Relaxed structures from a DFT study of the reaction N-AlH2(NEtMe2)* + NH3 → N-AlH(NH2)(NEtMe2)* + H2 (co-reactant's ligand exchange; following N-H* + AlH3(NEtMe2) → N-AlH2(NEtMe2)* + H2; the grafted Al is bonded to one N and two NH2 of the surface) on AlN(10-10), with one NH2 on each top Al and one H on each top N

They can include metastable forms, forms that only their symmetry keeps from distorting, and reference structures, such as a clean host or a free molecule. Many lattices were held, and may come from another functional. Learned potentials proposed many of the starting structures, and made any amorphous part.

A slab (49 Al, 4 C, 48 H and 61 N atoms), relaxed in r2SCAN+rVV10 with the first 72 atoms held:
162
Lattice="10.556 0 0 -4.6852 8.7729 0 0 0 32.5" pbc="T T F"
H 1.182 0.505 6
H 3.919 1.971 6
H 6.657 3.428 6
H -1.161 4.895 6
H 1.577 6.352 6
H 4.315 7.818 6
H 2.739 0.37 6.476
H 5.476 1.83 6.475
H 8.215 3.294 6.476
H 0.396 4.754 6.476
H 3.135 6.218 6.476
H 5.872 7.679 6.476
N 1.778 0.233 6.77
N 4.515 1.695 6.77
N 7.253 3.156 6.771
N -0.566 4.62 6.77
N 2.173 6.081 6.771
N 4.91 7.544 6.77
H 8.093 1.277 7.665
H 0.274 2.738 7.665
H 3.012 4.201 7.665
H 5.75 5.662 7.665
H -2.068 7.125 7.665
H 0.67 8.586 7.665
Al 1.391 0.721 8.49
Al 4.128 2.183 8.49
Al 6.866 3.645 8.49
Al -0.952 5.107 8.49
Al 1.786 6.569 8.49
Al 4.524 8.031 8.49
N 8.298 0.921 8.607
N 0.48 2.384 8.607
N 3.218 3.846 8.607
N 5.956 5.308 8.607
N -1.863 6.77 8.607
N 0.875 8.232 8.607
N 3.023 0.95 9.423
N 5.761 2.412 9.423
N -2.057 3.875 9.423
N 0.681 5.337 9.423
N 3.418 6.799 9.423
N -4.4 8.261 9.423
Al 6.633 0.752 9.457
Al 9.371 2.214 9.457
Al 1.553 3.676 9.457
Al 4.29 5.138 9.457
Al 7.028 6.6 9.457
Al -0.79 8.062 9.457
Al 0.003 0.001 11.213
N 6.924 0.212 11.232
Al 2.741 1.463 11.213
N -0.894 1.674 11.232
Al 5.479 2.925 11.213
N 1.843 3.136 11.232
Al -2.339 4.387 11.213
N 4.581 4.598 11.232
Al 0.398 5.849 11.213
N -3.237 6.06 11.232
Al 3.136 7.311 11.213
N -0.499 7.522 11.232
Al 5.278 0.001 12.131
N 1.648 0.213 12.116
Al 8.016 1.463 12.131
N 4.386 1.676 12.116
Al 0.198 2.925 12.131
N 7.124 3.138 12.116
Al 2.936 4.387 12.131
N -0.694 4.6 12.116
Al 5.673 5.849 12.131
N 2.043 6.062 12.116
Al -2.145 7.311 12.131
N 4.781 7.524 12.116
Al 1.372 0.732 13.907
N 8.294 0.945 13.917
Al 4.109 2.193 13.906
N 0.475 2.404 13.919
Al 6.844 3.655 13.907
N 3.215 3.866 13.917
Al -0.974 5.119 13.904
N 5.953 5.329 13.919
Al 1.766 6.579 13.904
N -1.869 6.793 13.917
Al 4.504 8.044 13.904
N 0.871 8.254 13.921
Al 6.652 0.729 14.818
N 3.021 0.943 14.812
Al 9.383 2.194 14.818
N 5.752 2.402 14.812
Al 1.566 3.658 14.811
N -2.066 3.868 14.805
Al 4.304 5.121 14.812
N 0.669 5.328 14.792
Al -3.512 6.582 14.82
N 3.415 6.795 14.792
Al -0.776 8.037 14.819
N -4.405 8.256 14.805
Al 10.536 0.023 16.578
N 6.934 0.218 16.607
Al 2.734 1.48 16.588
N 9.653 1.674 16.608
Al 5.465 2.938 16.588
N 1.853 3.133 16.603
Al -2.349 4.418 16.578
N 4.582 4.591 16.603
Al 0.417 5.876 16.58
N -3.23 6.07 16.612
Al 3.1 7.309 16.581
N -0.509 7.518 16.607
N 1.644 0.203 17.431
N 7.133 3.134 17.43
N -0.679 4.578 17.398
N 2.032 6.078 17.433
N 4.788 7.498 17.397
Al 8.015 1.455 17.543
N 4.411 1.625 17.464
Al 0.209 2.903 17.516
Al 2.91 4.439 17.46
Al 5.686 5.828 17.521
Al -2.136 7.309 17.547
Al 0.63 8.702 17.518
H 1.499 0.572 18.38
H 4.24 1.947 18.421
H 6.907 3.463 18.377
H -0.749 4.87 18.379
H 4.584 7.713 18.379
N 8.081 1.084 19.326
N 0.483 2.428 19.27
N 2.975 4.305 19.326
N 5.936 5.331 19.273
N -1.862 7.049 19.331
N 0.962 8.097 19.271
Al 1.93 6.273 19.41
H -0.184 1.741 19.613
H 6.873 5.528 19.617
H 6.22 0.044 19.719
H 8.263 0.176 19.742
H 2.462 3.509 19.7
H 3.91 4.296 19.729
H 0.06 8.035 19.747
H 0.544 5.455 19.783
H -1.195 6.409 19.751
H 3.396 6.947 19.763
H 0.435 3.212 19.916
H 5.293 5.767 19.929
H 8.251 1.807 20.013
H -2.552 7.315 20.02
H 1.54 3.922 21.565
H 1.99 8.684 21.789
N 1.852 6.591 21.944
H 3.539 7.827 21.88
H 3.575 5.449 22.018
H -0.022 7.509 22.005
H -0.066 5.747 22.094
C 2.516 7.852 22.261
C 0.475 6.632 22.427
C 1.936 4.152 22.554
C 2.627 5.502 22.565
H 2.653 3.372 22.822
H 1.114 4.107 23.272
H 2.542 8.026 23.349
H 0.426 6.702 23.527
H 2.871 5.777 23.608

A slab (49 Al, 4 C, 51 H and 62 N atoms), relaxed in r2SCAN+rVV10 with the first 72 atoms held:
166
Lattice="10.556 0 0 -4.6852 8.7729 0 0 0 32.5" pbc="T T F"
H 1.182 0.505 6
H 3.92 1.971 6
H 6.657 3.428 6
H -1.161 4.895 6
H 1.577 6.352 6
H 4.315 7.818 6
H 2.739 0.37 6.476
H 5.476 1.83 6.475
H 8.215 3.294 6.476
H 0.396 4.754 6.476
H 3.135 6.218 6.476
H 5.872 7.679 6.476
N 1.778 0.233 6.77
N 4.515 1.695 6.77
N 7.253 3.156 6.77
N -0.566 4.62 6.77
N 2.173 6.081 6.771
N 4.91 7.544 6.77
H 8.093 1.277 7.665
H 0.274 2.738 7.665
H 3.012 4.201 7.665
H 5.75 5.662 7.665
H -2.068 7.125 7.665
H 0.67 8.586 7.665
Al 1.391 0.721 8.49
Al 4.128 2.183 8.49
Al 6.866 3.645 8.49
Al -0.952 5.107 8.49
Al 1.786 6.569 8.49
Al 4.524 8.031 8.49
N 8.298 0.921 8.608
N 0.48 2.384 8.607
N 3.218 3.846 8.607
N 5.956 5.308 8.607
N -1.863 6.77 8.607
N 0.875 8.232 8.607
N 3.023 0.95 9.423
N 5.761 2.412 9.423
N -2.057 3.875 9.423
N 0.681 5.337 9.423
N 3.418 6.799 9.423
N -4.4 8.261 9.423
Al 6.633 0.752 9.457
Al 9.371 2.214 9.457
Al 1.553 3.676 9.457
Al 4.29 5.138 9.457
Al 7.028 6.6 9.457
Al -0.79 8.062 9.457
Al 0.003 0.001 11.213
N 6.924 0.212 11.232
Al 2.741 1.463 11.213
N -0.894 1.674 11.232
Al 5.479 2.925 11.213
N 1.844 3.136 11.232
Al -2.339 4.387 11.213
N 4.581 4.598 11.232
Al 0.398 5.849 11.213
N -3.237 6.06 11.232
Al 3.136 7.311 11.213
N -0.499 7.522 11.232
Al 5.278 0.001 12.131
N 1.648 0.214 12.116
Al 8.016 1.463 12.131
N 4.386 1.676 12.116
Al 0.198 2.925 12.131
N 7.124 3.138 12.116
Al 2.936 4.387 12.131
N -0.694 4.6 12.116
Al 5.673 5.849 12.131
N 2.043 6.062 12.116
Al -2.145 7.311 12.131
N 4.781 7.524 12.116
Al 1.373 0.734 13.908
N 8.295 0.946 13.918
Al 4.109 2.193 13.906
N 0.476 2.405 13.922
Al 6.844 3.655 13.908
N 3.215 3.866 13.918
Al -0.974 5.119 13.904
N 5.951 5.329 13.921
Al 1.767 6.579 13.904
N -1.869 6.793 13.917
Al 4.504 8.045 13.904
N 0.871 8.255 13.921
Al 6.653 0.73 14.819
N 3.022 0.944 14.812
Al -1.172 2.194 14.821
N 5.751 2.402 14.811
Al 1.567 3.66 14.816
N 8.489 3.867 14.803
Al 4.302 5.122 14.815
N 0.669 5.328 14.79
Al -3.513 6.583 14.818
N 3.416 6.796 14.789
Al -0.775 8.037 14.818
N -4.404 8.258 14.804
Al 10.535 0.022 16.578
N 6.937 0.22 16.608
Al 2.737 1.481 16.588
N 9.654 1.675 16.615
Al 5.462 2.938 16.587
N 1.857 3.134 16.611
Al -2.347 4.419 16.576
N 4.578 4.588 16.609
Al 0.418 5.873 16.579
N -3.231 6.07 16.609
Al 3.103 7.308 16.579
N -0.509 7.517 16.605
N 1.644 0.206 17.426
N 7.13 3.139 17.424
N -0.679 4.573 17.391
N 2.033 6.08 17.424
N 4.793 7.495 17.392
Al 8.011 1.46 17.543
N 4.413 1.623 17.466
Al 0.212 2.903 17.522
Al 2.905 4.447 17.473
Al 5.687 5.826 17.519
Al -2.136 7.311 17.539
Al 0.634 8.697 17.517
H 1.511 0.561 18.381
H 4.244 1.939 18.425
H 6.908 3.453 18.376
H -0.72 4.879 18.372
H 4.555 7.687 18.374
N 8.039 1.14 19.347
N 0.503 2.448 19.287
N 5.926 5.324 19.277
N -1.865 7.077 19.328
N 0.971 8.086 19.26
N 2.957 4.364 19.359
Al 1.937 6.274 19.421
H -0.123 1.733 19.646
H 6.873 5.463 19.619
H 6.232 0.019 19.725
H 3.9 4.352 19.746
H 0.481 5.449 19.673
H -1.205 6.414 19.726
H 3.435 7.031 19.659
H 0.077 8.023 19.749
H 8.29 0.244 19.758
H 2.439 3.579 19.752
H 0.421 3.243 19.919
H 5.314 5.818 19.925
H 8.348 1.886 19.958
H -2.611 7.247 19.989
H 5.44 1.829 20.785
H 3.835 1.083 20.904
C 4.67 1.485 21.482
N 1.86 6.448 21.566
H 1.364 7.324 21.784
H 1.358 5.678 21.997
H 2.789 6.506 21.97
H 4.311 2.359 22.058
H 7.174 1.219 22.21
H -1.307 7.25 22.167
H -2.233 8.753 22.175
N 5.232 0.461 22.359
C -1.621 8.092 22.792
C 6.446 0.967 22.985
C 4.271 0.034 23.374
H 6.874 0.198 23.635
H 6.259 1.869 23.596
H -2.252 7.71 23.597
H 3.942 0.901 23.982
H 0.115 8.13 24.056

A slab (49 Al, 4 C, 51 H and 62 N atoms), relaxed in r2SCAN+rVV10 with the first 72 atoms held:
166
Lattice="10.556 0 0 -4.6852 8.7729 0 0 0 32.5" pbc="T T F"
H 1.182 0.505 6
H 3.92 1.971 6
H 6.657 3.428 6
H -1.161 4.895 6
H 1.577 6.352 6
H 4.315 7.818 6
H 2.739 0.37 6.476
H 5.476 1.83 6.475
H 8.215 3.294 6.476
H 0.396 4.754 6.476
H 3.135 6.218 6.476
H 5.872 7.679 6.476
N 1.778 0.233 6.77
N 4.515 1.695 6.77
N 7.253 3.156 6.77
N -0.566 4.62 6.77
N 2.173 6.081 6.771
N 4.91 7.544 6.77
H 8.093 1.277 7.665
H 0.274 2.738 7.665
H 3.012 4.201 7.665
H 5.75 5.662 7.665
H -2.068 7.125 7.665
H 0.67 8.586 7.665
Al 1.391 0.721 8.49
Al 4.128 2.183 8.49
Al 6.866 3.645 8.49
Al -0.952 5.107 8.49
Al 1.786 6.569 8.49
Al 4.524 8.031 8.49
N 8.298 0.921 8.608
N 0.48 2.384 8.607
N 3.218 3.846 8.607
N 5.956 5.308 8.607
N -1.863 6.77 8.607
N 0.875 8.232 8.607
N 3.023 0.95 9.423
N 5.761 2.412 9.423
N -2.057 3.875 9.423
N 0.681 5.337 9.423
N 3.418 6.799 9.423
N -4.4 8.261 9.423
Al 6.633 0.752 9.457
Al 9.371 2.214 9.457
Al 1.553 3.676 9.457
Al 4.29 5.138 9.457
Al 7.028 6.6 9.457
Al -0.79 8.062 9.457
Al 0.003 0.001 11.213
N 6.924 0.212 11.232
Al 2.741 1.463 11.213
N -0.894 1.674 11.232
Al 5.479 2.925 11.213
N 1.844 3.136 11.232
Al -2.339 4.387 11.213
N 4.581 4.598 11.232
Al 0.398 5.849 11.213
N -3.237 6.06 11.232
Al 3.136 7.311 11.213
N -0.499 7.522 11.232
Al 5.278 0.001 12.131
N 1.648 0.214 12.116
Al 8.016 1.463 12.131
N 4.386 1.676 12.116
Al 0.198 2.925 12.131
N 7.124 3.138 12.116
Al 2.936 4.387 12.131
N -0.694 4.6 12.116
Al 5.673 5.849 12.131
N 2.043 6.062 12.116
Al -2.145 7.311 12.131
N 4.781 7.524 12.116
Al 1.371 0.732 13.909
N 8.295 0.945 13.917
Al 4.106 2.193 13.904
N 0.476 2.404 13.919
Al 6.845 3.654 13.907
N 3.214 3.868 13.917
Al -0.973 5.118 13.904
N 5.953 5.329 13.919
Al 1.769 6.58 13.908
N -1.868 6.792 13.915
Al 4.503 8.044 13.907
N 0.87 8.253 13.92
Al 6.652 0.728 14.815
N 3.02 0.944 14.813
Al -1.169 2.19 14.822
N 5.75 2.4 14.807
Al 1.565 3.655 14.813
N -2.063 3.865 14.804
Al 4.304 5.124 14.812
N 0.671 5.327 14.797
Al -3.513 6.583 14.818
N 3.415 6.798 14.807
Al -0.778 8.038 14.815
N -4.407 8.256 14.804
Al 10.527 0.007 16.586
N 6.932 0.221 16.601
Al 2.725 1.478 16.592
N 9.655 1.669 16.612
Al 5.455 2.938 16.578
N 1.848 3.135 16.604
Al -2.344 4.421 16.573
N 4.58 4.591 16.598
Al 0.411 5.876 16.578
N -3.224 6.068 16.602
Al 3.115 7.322 16.603
N -0.509 7.515 16.6
N 1.638 0.2 17.421
N 7.12 3.144 17.408
N -0.674 4.574 17.415
N 2.034 6.08 17.448
N 4.787 7.489 17.442
Al 8.011 1.463 17.538
N 4.405 1.629 17.466
Al 0.209 2.887 17.543
Al 2.915 4.427 17.454
Al 5.697 5.82 17.524
Al -2.137 7.309 17.546
Al 0.624 8.706 17.505
H 1.506 0.52 18.388
H 4.237 1.935 18.429
H 6.917 3.417 18.372
H -0.793 4.873 18.389
H 4.78 7.76 18.465
N 1.011 8.068 19.224
N 8.014 1.176 19.342
N 0.534 2.45 19.288
N 2.978 4.404 19.326
N 5.858 5.349 19.298
N -1.87 7.107 19.333
Al 1.825 6.195 19.364
H 6.794 5.108 19.614
H 1.658 8.757 19.635
H 8.674 0.474 19.716
H 0.091 1.626 19.686
H 3.945 4.491 19.666
H 2.524 3.617 19.785
H -1.237 6.452 19.779
H 0.156 8.057 19.782
H 8.209 2.022 19.872
H 5.624 6.181 19.859
H -2.676 7.232 19.936
H 0.437 3.195 19.971
H 0.505 5.461 19.964
H 5.086 7.979 20.084
H 3.901 7.357 20.507
N 2.959 6.875 20.815
H 5.837 1.878 20.959
H 4.358 0.947 21.256
H 2.442 7.594 21.346
H 3.234 6.137 21.459
C 5.239 1.383 21.73
H -0.103 6.849 22.018
H 7.805 1.464 22.202
H -1.297 8.121 22.313
N 6.045 0.351 22.373
H 4.899 2.146 22.455
C -0.508 7.525 22.778
C 7.222 0.961 22.976
H 7.85 0.191 23.432
C 0.594 8.383 23.376
H -0.972 6.918 23.559
H 6.956 1.699 23.755
H 1.305 7.74 23.909
H 4.857 0.304 24.13

A slab (49 Al, 4 C, 51 H and 62 N atoms), relaxed in r2SCAN+rVV10 with the first 72 atoms held:
166
Lattice="10.556 0 0 -4.6852 8.7729 0 0 0 32.5" pbc="T T F"
H 1.182 0.505 6
H 3.92 1.971 6
H 6.657 3.428 6
H -1.161 4.895 6
H 1.577 6.352 6
H 4.315 7.818 6
H 2.739 0.37 6.476
H 5.476 1.83 6.475
H 8.215 3.294 6.476
H 0.396 4.754 6.476
H 3.135 6.218 6.476
H 5.872 7.679 6.476
N 1.778 0.233 6.77
N 4.515 1.695 6.77
N 7.253 3.156 6.77
N -0.566 4.62 6.77
N 2.173 6.081 6.771
N 4.91 7.544 6.77
H 8.093 1.277 7.665
H 0.274 2.738 7.665
H 3.012 4.201 7.665
H 5.75 5.662 7.665
H -2.068 7.125 7.665
H 0.67 8.586 7.665
Al 1.391 0.721 8.49
Al 4.128 2.183 8.49
Al 6.866 3.645 8.49
Al -0.952 5.107 8.49
Al 1.786 6.569 8.49
Al 4.524 8.031 8.49
N 8.298 0.921 8.608
N 0.48 2.384 8.607
N 3.218 3.846 8.607
N 5.956 5.308 8.607
N -1.863 6.77 8.607
N 0.875 8.232 8.607
N 3.023 0.95 9.423
N 5.761 2.412 9.423
N -2.057 3.875 9.423
N 0.681 5.337 9.423
N 3.418 6.799 9.423
N -4.4 8.261 9.423
Al 6.633 0.752 9.457
Al 9.371 2.214 9.457
Al 1.553 3.676 9.457
Al 4.29 5.138 9.457
Al 7.028 6.6 9.457
Al -0.79 8.062 9.457
Al 0.003 0.001 11.213
N 6.924 0.212 11.232
Al 2.741 1.463 11.213
N -0.894 1.674 11.232
Al 5.479 2.925 11.213
N 1.844 3.136 11.232
Al -2.339 4.387 11.213
N 4.581 4.598 11.232
Al 0.398 5.849 11.213
N -3.237 6.06 11.232
Al 3.136 7.311 11.213
N -0.499 7.522 11.232
Al 5.278 0.001 12.131
N 1.648 0.214 12.116
Al 8.016 1.463 12.131
N 4.386 1.676 12.116
Al 0.198 2.925 12.131
N 7.124 3.138 12.116
Al 2.936 4.387 12.131
N -0.694 4.6 12.116
Al 5.673 5.849 12.131
N 2.043 6.062 12.116
Al -2.145 7.311 12.131
N 4.781 7.524 12.116
Al 1.371 0.731 13.909
N 8.295 0.945 13.917
Al 4.106 2.193 13.905
N 0.475 2.403 13.919
Al 6.846 3.654 13.907
N 3.214 3.867 13.917
Al -0.973 5.119 13.904
N 5.953 5.329 13.918
Al 1.769 6.58 13.908
N -1.868 6.792 13.915
Al 4.503 8.043 13.907
N 0.87 8.253 13.92
Al 6.652 0.727 14.816
N 3.02 0.944 14.813
Al -1.169 2.19 14.822
N 5.751 2.4 14.806
Al 1.565 3.655 14.812
N -2.062 3.865 14.804
Al 4.305 5.124 14.811
N 0.672 5.327 14.797
Al -3.512 6.583 14.818
N 3.415 6.798 14.808
Al -0.777 8.038 14.817
N -4.407 8.255 14.804
Al 10.528 0.006 16.586
N 6.933 0.221 16.603
Al 2.725 1.477 16.592
N 9.655 1.668 16.612
Al 5.455 2.937 16.577
N 1.847 3.133 16.603
Al -2.343 4.422 16.574
N 4.58 4.591 16.597
Al 0.412 5.875 16.578
N -3.223 6.068 16.602
Al 3.116 7.322 16.605
N -0.508 7.515 16.602
N 1.639 0.199 17.422
N 7.12 3.145 17.406
N -0.673 4.572 17.416
N 2.035 6.079 17.448
N 4.789 7.488 17.444
Al 8.011 1.465 17.538
N 4.406 1.628 17.464
Al 0.21 2.885 17.545
Al 2.915 4.425 17.451
Al 5.698 5.818 17.526
Al -2.136 7.308 17.548
Al 0.625 8.705 17.51
H 1.504 0.516 18.389
H 4.239 1.938 18.426
H 6.914 3.416 18.37
H -0.792 4.873 18.389
H 4.791 7.766 18.466
N 1.012 8.071 19.233
N 8.008 1.189 19.344
N 0.533 2.439 19.288
N 2.976 4.388 19.322
N 5.868 5.337 19.297
N -1.869 7.103 19.335
Al 1.834 6.194 19.362
H 6.805 5.087 19.602
H 1.661 8.762 19.641
H 8.679 0.503 19.725
H 0.093 1.609 19.677
H 3.94 4.467 19.667
H 2.512 3.6 19.77
H -1.235 6.452 19.784
H 0.156 8.061 19.791
H 8.183 2.043 19.869
H 5.65 6.166 19.866
H -2.671 7.24 19.942
H 0.424 3.176 19.979
H 0.514 5.463 19.965
H 5.125 8.009 20.068
H 3.947 7.364 20.459
N 3.011 6.87 20.773
H 5.999 1.841 21.148
H 2.508 7.584 21.33
H 3.308 6.127 21.4
H 4.531 0.909 21.48
C 5.445 1.307 21.925
H 0.091 6.746 22.064
H 8.039 1.328 22.232
N 6.274 0.23 22.454
H -1.068 8.018 22.477
H 5.16 2.026 22.716
C -0.265 7.392 22.873
C 7.5 0.785 23.011
H 3.46 8.751 23.37
C 0.875 8.209 23.456
H -0.7 6.756 23.648
H 7.302 1.474 23.852
H 1.609 7.533 23.91
H 5.188 0.089 24.271

A slab (49 Al, 4 C, 51 H and 62 N atoms), relaxed in r2SCAN+rVV10 with the first 72 atoms held:
166
Lattice="10.556 0 0 -4.6852 8.7729 0 0 0 32.5" pbc="T T F"
H 1.182 0.505 6
H 3.92 1.971 6
H 6.657 3.428 6
H -1.161 4.895 6
H 1.577 6.352 6
H 4.315 7.818 6
H 2.739 0.37 6.476
H 5.476 1.83 6.475
H 8.215 3.294 6.476
H 0.396 4.754 6.476
H 3.135 6.218 6.476
H 5.872 7.679 6.476
N 1.778 0.233 6.77
N 4.515 1.695 6.77
N 7.253 3.156 6.77
N -0.566 4.62 6.77
N 2.173 6.081 6.771
N 4.91 7.544 6.77
H 8.093 1.277 7.665
H 0.274 2.738 7.665
H 3.012 4.201 7.665
H 5.75 5.662 7.665
H -2.068 7.125 7.665
H 0.67 8.586 7.665
Al 1.391 0.721 8.49
Al 4.128 2.183 8.49
Al 6.866 3.645 8.49
Al -0.952 5.107 8.49
Al 1.786 6.569 8.49
Al 4.524 8.031 8.49
N 8.298 0.921 8.608
N 0.48 2.384 8.607
N 3.218 3.846 8.607
N 5.956 5.308 8.607
N -1.863 6.77 8.607
N 0.875 8.232 8.607
N 3.023 0.95 9.423
N 5.761 2.412 9.423
N -2.057 3.875 9.423
N 0.681 5.337 9.423
N 3.418 6.799 9.423
N -4.4 8.261 9.423
Al 6.633 0.752 9.457
Al 9.371 2.214 9.457
Al 1.553 3.676 9.457
Al 4.29 5.138 9.457
Al 7.028 6.6 9.457
Al -0.79 8.062 9.457
Al 0.003 0.001 11.213
N 6.924 0.212 11.232
Al 2.741 1.463 11.213
N -0.894 1.674 11.232
Al 5.479 2.925 11.213
N 1.844 3.136 11.232
Al -2.339 4.387 11.213
N 4.581 4.598 11.232
Al 0.398 5.849 11.213
N -3.237 6.06 11.232
Al 3.136 7.311 11.213
N -0.499 7.522 11.232
Al 5.278 0.001 12.131
N 1.648 0.214 12.116
Al 8.016 1.463 12.131
N 4.386 1.676 12.116
Al 0.198 2.925 12.131
N 7.124 3.138 12.116
Al 2.936 4.387 12.131
N -0.694 4.6 12.116
Al 5.673 5.849 12.131
N 2.043 6.062 12.116
Al -2.145 7.311 12.131
N 4.781 7.524 12.116
Al 1.371 0.731 13.909
N 8.294 0.945 13.916
Al 4.108 2.193 13.907
N 0.475 2.403 13.917
Al 6.845 3.655 13.908
N 3.214 3.866 13.917
Al -0.973 5.12 13.906
N 5.953 5.329 13.918
Al 1.767 6.58 13.906
N -1.869 6.793 13.917
Al 4.503 8.043 13.906
N 0.87 8.254 13.92
Al 6.651 0.73 14.816
N 3.02 0.942 14.811
Al -1.171 2.193 14.817
N 5.752 2.403 14.811
Al 1.564 3.656 14.81
N -2.065 3.868 14.805
Al 4.305 5.121 14.81
N 0.672 5.329 14.798
Al -3.512 6.581 14.819
N 3.415 6.794 14.802
Al -0.776 8.037 14.82
N -4.407 8.254 14.809
Al 10.534 0.02 16.585
N 6.933 0.218 16.6
Al 2.731 1.475 16.589
N 9.656 1.674 16.603
Al 5.467 2.939 16.588
N 1.849 3.13 16.597
Al -2.346 4.417 16.58
N 4.583 4.592 16.599
Al 0.416 5.879 16.584
N -3.233 6.067 16.609
Al 3.1 7.313 16.591
N -0.507 7.521 16.609
N 1.644 0.198 17.433
N 7.135 3.132 17.43
N -0.675 4.58 17.405
N 4.782 7.495 17.426
Al 8.019 1.451 17.539
N 4.408 1.632 17.46
Al 0.21 2.898 17.525
Al 2.914 4.422 17.452
Al 5.687 5.823 17.524
N 2.038 6.075 17.455
Al -2.138 7.304 17.548
Al 0.633 8.715 17.521
H 1.492 0.576 18.379
H 4.235 1.947 18.419
H 6.912 3.453 18.381
H -0.762 4.858 18.389
H 4.617 7.75 18.407
N 0.91 8.058 19.249
N 8.152 1.055 19.295
N 0.492 2.397 19.266
N 2.972 4.295 19.306
N 5.926 5.307 19.274
N -1.899 7.02 19.332
Al 1.852 6.218 19.392
H -0.215 1.742 19.596
H 6.876 5.483 19.596
H -0.023 7.918 19.649
H 8.23 0.142 19.729
H 2.476 3.516 19.731
H 3.907 4.329 19.708
H -1.272 6.363 19.785
H 0.512 3.153 19.946
H 0.514 5.429 19.914
H 5.329 5.81 19.927
H 1.384 8.736 19.85
H 8.168 1.758 20.019
H -2.604 7.309 19.997
H 5.07 2.486 20.506
N 3.148 6.893 20.536
H 3.95 1.155 20.873
H 5.713 8.129 20.984
H 3.616 6.223 21.137
H 2.858 7.658 21.139
H -4.277 8.59 21.15
C 4.67 1.855 21.306
H 7.042 2.782 21.611
N 5.772 1.149 21.941
H 0.339 7.254 21.908
H 4.127 2.513 22.014
H -1.141 8.203 22.13
C 6.747 2.113 22.425
C -0.208 7.891 22.607
H 7.635 1.593 22.796
C 5.323 0.301 23.045
H 6.346 2.742 23.243
H -0.473 7.287 23.479
H 1.538 8.703 23.549
H 4.771 0.907 23.793

A slab (49 Al, 4 C, 51 H and 62 N atoms), relaxed in r2SCAN+rVV10 with the first 72 atoms held:
166
Lattice="10.556 0 0 -4.6852 8.7729 0 0 0 32.5" pbc="T T F"
H 1.182 0.505 6
H 3.919 1.971 6
H 6.657 3.428 6
H -1.161 4.895 6
H 1.577 6.352 6
H 4.315 7.818 6
H 2.739 0.37 6.476
H 5.476 1.83 6.475
H 8.215 3.294 6.476
H 0.396 4.754 6.476
H 3.135 6.218 6.476
H 5.872 7.679 6.476
N 1.778 0.233 6.77
N 4.515 1.695 6.77
N 7.253 3.156 6.771
N -0.566 4.62 6.77
N 2.173 6.081 6.771
N 4.91 7.544 6.77
H 8.093 1.277 7.665
H 0.274 2.738 7.665
H 3.012 4.201 7.665
H 5.75 5.662 7.665
H -2.068 7.125 7.665
H 0.67 8.586 7.665
Al 1.391 0.721 8.49
Al 4.128 2.183 8.49
Al 6.866 3.645 8.49
Al -0.952 5.107 8.49
Al 1.786 6.569 8.49
Al 4.524 8.031 8.49
N 8.298 0.921 8.607
N 0.48 2.384 8.607
N 3.218 3.846 8.607
N 5.956 5.308 8.607
N -1.863 6.77 8.607
N 0.875 8.232 8.607
N 3.023 0.95 9.423
N 5.761 2.412 9.423
N -2.057 3.875 9.423
N 0.681 5.337 9.423
N 3.418 6.799 9.423
N -4.4 8.261 9.423
Al 6.633 0.752 9.457
Al 9.371 2.214 9.457
Al 1.553 3.676 9.457
Al 4.29 5.138 9.457
Al 7.028 6.6 9.457
Al -0.79 8.062 9.457
Al 0.003 0.001 11.213
N 6.924 0.212 11.232
Al 2.741 1.463 11.213
N -0.894 1.674 11.232
Al 5.479 2.925 11.213
N 1.843 3.136 11.232
Al -2.339 4.387 11.213
N 4.581 4.598 11.232
Al 0.398 5.849 11.213
N -3.237 6.06 11.232
Al 3.136 7.311 11.213
N -0.499 7.522 11.232
Al 5.278 0.001 12.131
N 1.648 0.213 12.116
Al 8.016 1.463 12.131
N 4.386 1.676 12.116
Al 0.198 2.925 12.131
N 7.124 3.138 12.116
Al 2.936 4.387 12.131
N -0.694 4.6 12.116
Al 5.673 5.849 12.131
N 2.043 6.062 12.116
Al -2.145 7.311 12.131
N 4.781 7.524 12.116
Al 1.375 0.733 13.909
N 8.294 0.944 13.917
Al 4.109 2.192 13.909
N 0.476 2.403 13.918
Al 6.844 3.653 13.908
N 3.216 3.865 13.917
Al -0.974 5.119 13.902
N 5.953 5.328 13.92
Al 1.766 6.578 13.903
N -1.869 6.792 13.916
Al 4.505 8.043 13.904
N 0.871 8.254 13.921
Al 6.651 0.73 14.819
N 3.022 0.944 14.818
Al -1.172 2.193 14.815
N 5.753 2.402 14.814
Al 1.567 3.656 14.811
N -2.066 3.867 14.803
Al 4.305 5.118 14.814
N 0.669 5.325 14.787
Al -3.512 6.581 14.817
N 3.417 6.793 14.788
Al -0.777 8.038 14.818
N -4.402 8.256 14.804
Al 10.538 0.021 16.575
N 6.936 0.217 16.607
Al 2.746 1.481 16.603
N 9.656 1.673 16.607
Al 5.462 2.928 16.595
N 1.853 3.13 16.603
Al -2.348 4.416 16.575
N 4.583 4.584 16.609
Al 0.414 5.874 16.573
N -3.231 6.066 16.61
Al 3.099 7.308 16.575
N -0.512 7.514 16.603
N 1.644 0.2 17.434
N 7.138 3.13 17.429
N -0.679 4.575 17.397
N 2.029 6.078 17.418
N 4.788 7.495 17.386
Al 8.019 1.448 17.538
N 4.415 1.62 17.474
Al 0.209 2.901 17.512
Al 2.905 4.44 17.458
Al 5.683 5.828 17.516
Al -2.136 7.303 17.544
Al 0.627 8.7 17.513
H 1.515 0.556 18.388
H 6.935 3.46 18.379
H -0.744 4.872 18.377
H 4.578 7.712 18.366
H 4.338 1.919 18.459
N 8.078 1.07 19.334
N 0.482 2.454 19.274
N 2.915 4.357 19.333
N 5.923 5.382 19.291
N -1.886 7.011 19.325
N 0.96 8.068 19.26
Al 1.922 6.25 19.398
H -0.024 1.658 19.644
H 6.85 5.654 19.618
H 6.199 0.009 19.731
H 8.237 0.13 19.692
H 2.408 3.541 19.678
H 3.843 4.317 19.742
H 3.384 6.96 19.742
H 0.05 8.015 19.722
H 0.508 5.462 19.774
H -1.192 6.404 19.75
H 8.556 1.725 19.942
H 0.351 3.218 19.931
H 5.256 5.858 19.898
H -2.49 7.394 20.039
H 5.626 3.465 20.224
H 6.267 1.966 20.27
N 5.394 2.481 20.405
H 5.141 2.402 21.385
H 1.398 3.934 21.542
H 2.151 8.651 21.769
N 1.859 6.575 21.943
H 3.63 7.689 21.905
H 0.058 7.63 21.981
H 3.503 5.323 22.06
H -0.118 5.873 22.053
C 2.603 7.789 22.264
C 0.481 6.715 22.402
C 1.769 4.136 22.546
C 2.545 5.438 22.582
H 2.422 3.31 22.84
H 0.92 4.147 23.233
H 2.617 7.975 23.351
H 0.418 6.779 23.502
H 2.78 5.697 23.632
